DFT results

We ran ωB97X-D3(BJ) on the transition state of the gas-phase ligand exchange WH2Cp2 + AlH3 → WH3Cp + AlH2Cp (triplet path, step 1 of 2) and found that its net unpaired spin population on the atoms from the first reactant is 1.94.
When the reactant complex of the gas-phase reaction MoH2Cp2 + Si(NH2)3 → MoHCp2 + SiH(NH2)3 (doublet; second reactant: a molecular model of a K centre, which is a threefold Si with an unpaired electron; surface modeled: silicon nitride) is calculated with ωB97X-D3(BJ), the net unpaired spin population on the atoms from the first reactant is 0.97.
When the MoF5 + Si2H6 → Mo(SiH3)F4 + SiH3F silylation transition state in the gas phase (doublet-state reaction) is calculated with ωB97X-D3(BJ), the net unpaired spin population on the atoms from the first reactant is 1.07.
We ran ωB97X-D3(BJ) on the reactant complex of the gas-phase reaction CoCp(CO) + SiH3NHSiH3 → CoH(N(SiH3)2)Cp(CO) (triplet; second reactant: a molecular model of an imide bridge; surface modeled: silicon nitride) and found that its net unpaired spin population on the atoms from the first reactant is 1.90.
We ran ωB97X-D3(BJ) on a ligand-transfer intermediate in the gas-phase reaction NiCl2 + AlH3 → NiHCl + AlH2Cl (S = 1, with both the original and the newly formed bonds) and found that its net unpaired spin population on the atoms from the first reactant is 1.80.
We ran ωB97X-D3(BJ) on the transition state of the gas-phase reaction MoCl5 + SiH(OSiH3)3 → Mo(Si(OSiH3)3)Cl4 + HCl (doublet path; second reactant: a molecular model of a hydride; surface modeled: silica) (remark: another of the model's groups binds in the highest saddle, which may lie too low) and found that its net unpaired spin population on the atoms from the first reactant is 1.06.
We ran ωB97X-D3(BJ) on the transition state of the gas-phase oxygen transfer Co(CO)3 + N2O → CoO(CO)3 + N2 (quartet path) and found that its net unpaired spin population on the atoms from the first reactant is 2.00.
We ran ωB97X-D3(BJ) on the reactant complex of the gas-phase reaction CoCp(CO) + SiF(OH)(OSiH3)2 → CoH(OSiF(OSiH3)2)Cp(CO) (triplet; second reactant: a molecular model of a silanol beside a fluoride; surface modeled: silica) and found that its net unpaired spin population on the atoms from the first reactant is 1.91.
When the reactant-side complex (gas-phase ligand exchange, NiCl2 + Si2H6 → NiHCl + SiH3SiH2Cl) (triplet spin state) is calculated with ωB97X-D3(BJ), the net unpaired spin population on the atoms from the first reactant is 1.86.
We ran ωB97X-V on the transition state (WCl5 + Si(NH2)4 → W(NHSi(NH2)3)Cl4 + HCl, gas phase) (doublet path, step 1 of 2; second reactant: a molecular model of an amino group; surface modeled: silicon nitride) (remark: another of the model's groups binds in the highest saddle, which may lie too low) and found that its net unpaired spin population on the atoms from the first reactant is 0.96.
When the activated complex through which MoI4 and Si2H6 exchange ligands in the gas phase to form MoHI3 and SiH3SiH2I (along the triplet reaction coordinate) is calculated with ωB97X-V, the net unpaired spin population on the atoms from the first reactant is 1.97.
We ran ωB97X-D3(BJ) on an intermediate in the formation of RhF5I and HF from RhF6 and HI by vapor-phase protonolysis (quartet, whose only reacting bonds are the old Rh-F and the new H-F) and found that its net unpaired spin population on the atoms from the first reactant is 1.38.
When the NiCl···SiH3Cl product complex formed by gas-phase abstraction from NiCl2 by SiH3 (S = 1/2) is calculated with ωB97X-D3(BJ), the net unpaired spin population on the atoms from the first reactant is 0.95.
When the reactant complex of the gas-phase abstraction Nb((CH3)3CN)(N(CH3)2)3 + H → Nb((CH3)3CN)(CH3NCH2)(N(CH3)2)2 + H2 (S = 1/2) is calculated with ωB97X-D3(BJ), the net unpaired spin population on the atoms from the first reactant is 0.85.
We ran ωB97X-D3(BJ) on the product complex of the gas-phase ligand exchange IrF6 + Al(C2H5)3 → Ir(C2H5)F5 + Al(C2H5)2F (quartet) and found that its net unpaired spin population on the atoms from the first reactant is 2.03.